First-principles data

## RbAlPH(11-20) surface in P6_3mc, hexagonal, 4.0 Å film
WC results
ionization potential: 3.38 eV